Calculated properties

Calculations on a Ga atom (bonded to 5 O; to 4 O without the defect; 3.03 Å from the defect) at an O vacancy holding one H (charge +1; as H on metal; the missing O was bonded to 1 In and 2 Ga; nearest metals Ga at 1.8 Å, In at 2.3 Å, Ga at 3.0 Å, Ga at 3.6 Å and Ga at 3.7 Å) in amorphous In-Ga-O with In:Ga = 1:5 with DFT-r2SCAN (remark: such values missed their lab check; a learned potential made the glass; includes a lasting rearrangement of the glass) yield a C_Q(⁷¹Ga) of -25.9 MHz and a quadrupolar asymmetry parameter η$_{Q}$ of 0.48.
Calculations on a Ga atom (bonded to 4 O; 3.23 Å from the defect) at an O vacancy (charge +2; the missing O was bonded to 2 Ga and 2 Zn; nearest metals Ga at 2.2 Å, Zn at 2.4 Å, Ga at 2.4 Å, Zn at 2.7 Å and Zn at 2.8 Å) in amorphous Ga-Zn-O with Ga:Zn = 2:1 with LAK on r²SCAN geometries (remark: such values missed their lab check; a learned potential made the glass) yield a C_Q(⁷¹Ga) of 16.9 MHz.
Calculations on a Ga atom (bonded to 4 O; 2.85 Å from the defect) at an O vacancy (charge 0; the missing O was bonded to 3 Ga; nearest metals Ga at 1.6 Å, Ga at 1.6 Å, Ga at 2.9 Å, Zn at 3.7 Å and Ga at 3.7 Å) in amorphous Ga-Zn-O with Ga:Zn = 5:1 with LAK on r²SCAN geometries (remark: such values missed their lab check; a learned potential made the glass) yield a C_Q(⁷¹Ga) of 27.7 MHz.
With HSE06 on r²SCAN geometries, we obtain for a Ga atom (bonded to 4 O; 3.65 Å from the defect) at an O vacancy (charge +2; the missing O was bonded to 3 In and 1 Ga; nearest metals In at 2.4 Å, In at 2.4 Å, In at 2.5 Å, Ga at 2.6 Å and Ga at 2.6 Å) in amorphous phase of In-Ga-Zn-O with 2:3:1 cation stoichiometry (remark: such values missed their lab check; a learned potential made the glass; includes a lasting rearrangement of the glass) a C_Q(⁷¹Ga) of 18.9 MHz.
With HSE06 on r²SCAN geometries, we obtain for a Ga atom (neighbours O at 1.85, 1.96, 2.03 and 2.04 Å; H at 1.75 Å; nearest metal Ga at 2.94 Å; 1.75 Å from the defect) at an O vacancy holding two H (charge +2; as one H on metal and a hydroxyl; the missing O was bonded to 1 In and 2 Ga; nearest metals Ga at 1.9 Å, In at 2.2 Å, Ga at 2.5 Å, Ga at 2.8 Å and Ga at 3.6 Å) in amorphous In-Ga-O with In:Ga = 1:2 (remark: such values missed their lab check; a learned potential made the glass) a C_Q(⁷¹Ga) of 22.2 MHz and a quadrupolar asymmetry parameter η$_{Q}$ of 0.76.
With DFT-r2SCAN, we obtain for a Ga atom (bonded to 5 O; 3.09 Å from the defect) at an O vacancy with one H 4.2 Å away (charge -1; as H on metal; the missing O was bonded to 2 In and 1 Zn; the metals nearest to the vacant site are In at 1.6 Å, In at 1.8 Å, Zn at 2.2 Å, Zn at 2.6 Å and In at 3.4 Å) in low-density amorphous InGaZnO$_{4}$ (5.24 g/cm³) (remark: such values missed their lab check; a learned potential made the glass; metals trap two of the electrons, and in HSE06 such forms are almost never as stable as charge +1) a C_Q(⁷¹Ga) of 12.4 MHz and a quadrupolar asymmetry parameter η$_{Q}$ of 0.80.
Calculations on a Ga atom (bonded to 4 O and 1 H; to 4 O without the defect; 1.97 Å from the defect) at interstitial H (charge -1; as H on metal; nearest metals In at 1.8 Å, Ga at 2.0 Å, Zn at 2.0 Å, Ga at 2.8 Å and Ga at 3.1 Å) in amorphous phase of In-Ga-Zn-O with 3:2:1 cation stoichiometry with LAK on r²SCAN geometries (remark: such values missed their lab check; a learned potential made the glass; usually not the lowest form at this charge) yield a C_Q(⁷¹Ga) of 14.6 MHz.
With HSE06 on r²SCAN geometries, we obtain for a Ga atom (bonded to 4 O; 3.25 Å from the defect) at interstitial H (charge +1; as a hydroxyl; nearest metals Ga at 2.4 Å, Zn at 2.5 Å, Ga at 3.1 Å, Ga at 3.2 Å and Ga at 3.3 Å) in amorphous phase of In-Ga-Zn-O with 1:4:1 cation stoichiometry (remark: such values missed their lab check; a learned potential made the glass; includes a lasting rearrangement of the glass; the sign means little, as η is near 1) a C_Q(⁷¹Ga) of -10.9 MHz.
Calculations on a Ga atom (bonded to 4 O at 1.85 to 1.90 Å) (the higher in coupling of 2 such) in amorphous In-Ga oxide (In:Ga = 1:1) (defect-free, quenched sample 7) with HSE06 on r²SCAN geometries (remark: such values missed their lab check; a learned potential made the glass) yield a C_Q(⁷¹Ga) of 16.0 MHz.